{"compound": "ZrMn2B2", "space_group": "I4/mmm", "system": "neutral boron self-interstitial (B_{i}), 25-atom simulation cell", "method": "r²SCAN", "average DOS within approximately ±0.4 eV of the Fermi level [states/eV per atom]": 0.561, "spin polarization P close to the Fermi level [%]": 30.03, "net magnetic moment of the simulation cell (spin only) [Bohr magnetons]": 15.9, "maximum spin magnetic moment on a single atom [Bohr magnetons]": 1.854}
{"compound": "Nb2Pd9Sb", "space_group": "P4/mmm", "method": "HSE06", "average DOS within approximately ±0.4 eV of the Fermi level [states/eV per atom]": 0.452}
{"compound": "Co2ZrSi2", "space_group": "I4/mmm", "system": "molybdenum replacing cobalt (Mo_{Co}), 1/10 substitution", "method": "r²SCAN+rVV10", "average DOS within approximately ±0.4 eV of the Fermi level [states/eV per atom]": 0.592}
{"compound": "HfNb3WC5", "space_group": "R3m", "system": "titanium replacing hafnium (Ti_{Hf}), 1/4 substitution", "method": "HISS", "remark": "doubtful: the cells may differ in a second way, such as a distortion that only some of them made, so their differences needn't come from the stated change", "average DOS within approximately ±0.4 eV of the Fermi level [states/eV per atom]": 0.246}
{"compound": "Co5NiB2", "space_group": "C2", "method": "HISS", "average DOS within approximately ±0.4 eV of the Fermi level [states/eV per atom]": 0.183, "spin polarization P close to the Fermi level [%]": -0.92, "maximum spin magnetic moment on a single atom [Bohr magnetons]": 2.102}
{"compound": "CuInSn", "space_group": "R-3m", "method": "HISS", "average DOS within approximately ±0.4 eV of the Fermi level [states/eV per atom]": 0.310}
{"compound": "Pt3Al", "space_group": "Pm-3m", "system": "palladium replacing aluminum (Pd_{Al}), 1/8 substitution", "method": "HSE06", "average DOS within approximately ±0.4 eV of the Fermi level [states/eV per atom]": 0.571}
{"compound": "Pt3NiAl5", "space_group": "P3m1", "system": "gallium replacing aluminum (Ga_{Al}) (site 4 of 5), 1/20 substitution", "method": "HSE06", "average DOS within approximately ±0.4 eV of the Fermi level [states/eV per atom]": 0.386}
{"compound": "Ca2Rh3As", "space_group": "R-3m", "system": "neutral rhodium-site vacancy (V_{Rh}), 24-atom simulation cell", "method": "r²SCAN+D3(BJ)-ATM", "average DOS within approximately ±0.4 eV of the Fermi level [states/eV per atom]": 0.467}
{"compound": "Zr4AlGe7", "space_group": "C2", "system": "neutral aluminum on the germanium site (Al_{Ge}) (site 2 of 5), 48-atom simulation cell", "method": "HSE06", "average DOS within approximately ±0.4 eV of the Fermi level [states/eV per atom]": 0.187}
{"compound": "Ti3InO", "space_group": "Cmcm", "method": "SCAN+rVV10", "average DOS within approximately ±0.4 eV of the Fermi level [states/eV per atom]": 0.616}
{"compound": "Ca2Cu7Al3", "space_group": "P2/m", "system": "Hg substituting for Al (next to 2 Al and 6 Cu), 1 in 6", "method": "GGA-PBEsol", "average DOS within approximately ±0.4 eV of the Fermi level [states/eV per atom]": 0.439}
{"compound": "La12InSn3", "space_group": "P4/mmm", "method": "GGA-PBEsol", "average DOS within approximately ±0.4 eV of the Fermi level [states/eV per atom]": 1.182}
{"compound": "HfSnS3Te", "space_group": "P3m1", "method": "r²SCAN+D3(BJ)+SOC", "remark": "doubtful", "average DOS within approximately ±0.4 eV of the Fermi level [states/eV per atom]": 0.226}
{"compound": "Nb3Pd2Al3", "space_group": "P-62m", "method": "HSE06", "average DOS within approximately ±0.4 eV of the Fermi level [states/eV per atom]": 0.442}
{"compound": "TiTa4", "space_group": "R-3m", "method": "GGA-PBEsol", "average DOS within approximately ±0.4 eV of the Fermi level [states/eV per atom]": 1.477}
{"compound": "pyrochlore Y2V2O7", "system": "hafnium replacing vanadium (Hf_{V}), 1/8 substitution", "method": "HSE06", "average DOS within approximately ±0.4 eV of the Fermi level [states/eV per atom]": 0.000, "net magnetic moment of the simulation cell (spin only) [Bohr magnetons]": 7, "maximum spin magnetic moment on a single atom [Bohr magnetons]": 0.886}
{"compound": "Sc3SnN2", "space_group": "P6_3/mmc", "system": "oxygen replacing nitrogen (O_{N}), 1/12 substitution", "method": "HSEsol", "average DOS within approximately ±0.4 eV of the Fermi level [states/eV per atom]": 0.208}
{"compound": "V4AuAlC2", "space_group": "P-6m2", "method": "LDA", "average DOS within approximately ±0.4 eV of the Fermi level [states/eV per atom]": 0.573}
{"compound": "tetragonal SrCuO2", "system": "calcium replacing strontium (Ca_{Sr}), 1/8 substitution", "method": "r²SCAN", "average DOS within approximately ±0.4 eV of the Fermi level [states/eV per atom]": 0.179}
{"compound": "MnIr8", "space_group": "I4/mmm", "system": "neutral N interstitial, 27-atom cell", "method": "GGA-PBEsol", "average DOS within approximately ±0.4 eV of the Fermi level [states/eV per atom]": 0.868, "spin polarization P close to the Fermi level [%]": 10.18, "net magnetic moment of the simulation cell (spin only) [Bohr magnetons]": 3.353, "maximum spin magnetic moment on a single atom [Bohr magnetons]": 2.195}
{"compound": "ScHf2Pt9", "space_group": "P4/mmm", "system": "neutral hafnium-site vacancy (V_{Hf}), 24-atom simulation cell", "method": "HISS", "average DOS within approximately ±0.4 eV of the Fermi level [states/eV per atom]": 0.490}
{"compound": "BaMg2Au4Zn", "space_group": "R-3m", "system": "aluminum replacing magnesium (Al_{Mg}), 25% Al substitution", "method": "GGA-PBEsol", "average DOS within approximately ±0.4 eV of the Fermi level [states/eV per atom]": 0.386}
{"compound": "ThIrSi3", "space_group": "I4mm", "system": "neutral H interstitial, 25-atom cell", "method": "HSE06", "average DOS within approximately ±0.4 eV of the Fermi level [states/eV per atom]": 0.288}
{"compound": "Ba6GaSb2", "space_group": "P31m", "system": "neutral gallium self-interstitial (Ga_{i}), 27-atom simulation cell", "method": "HSE06", "average DOS within approximately ±0.4 eV of the Fermi level [states/eV per atom]": 0.530}
{"compound": "SrPd2Zn", "space_group": "C2/m", "system": "neutral Zn vacancy (site 2 of 2), 36-atom cell", "method": "r²SCAN", "average DOS within approximately ±0.4 eV of the Fermi level [states/eV per atom]": 0.329}
{"compound": "MnAu5Cu2", "space_group": "Pbam", "method": "r²SCAN", "average DOS within approximately ±0.4 eV of the Fermi level [states/eV per atom]": 0.301, "spin polarization P close to the Fermi level [%]": -12.50, "maximum spin magnetic moment on a single atom [Bohr magnetons]": 4.295}
{"compound": "Ba3Fe2AlO9", "space_group": "P-3m1", "system": "Ca substituting for Ba (site 2 of 2), 1 in 9", "method": "HSE06", "average DOS within approximately ±0.4 eV of the Fermi level [states/eV per atom]": 0.126, "spin polarization P close to the Fermi level [%]": 33.47, "net magnetic moment of the simulation cell (spin only) [Bohr magnetons]": 21, "maximum spin magnetic moment on a single atom [Bohr magnetons]": 3.963}
{"compound": "TaPtCu4", "space_group": "F-43m", "system": "nickel replacing copper (Ni_{Cu}), 6.25% Ni substitution", "method": "GGA-PBEsol", "remark": "doubtful: the average over energy may be far from the value at the Fermi level itself, and can even change the other way", "average DOS within approximately ±0.4 eV of the Fermi level [states/eV per atom]": 0.469}
{"compound": "Mg2LaZn4", "space_group": "I4/mmm", "method": "GGA-PBEsol", "average DOS within approximately ±0.4 eV of the Fermi level [states/eV per atom]": 0.472}
{"compound": "Nb2WCN2", "space_group": "P-6m2", "system": "sulfur replacing nitrogen (S_{N}), 1/8 substitution", "method": "r²SCAN", "average DOS within approximately ±0.4 eV of the Fermi level [states/eV per atom]": 0.244}
{"compound": "Nb4WC2N3", "space_group": "P-6m2", "system": "neutral niobium on the tungsten site (Nb_{W}), 40-atom simulation cell", "method": "r²SCAN+SOC", "average DOS within approximately ±0.4 eV of the Fermi level [states/eV per atom]": 0.320}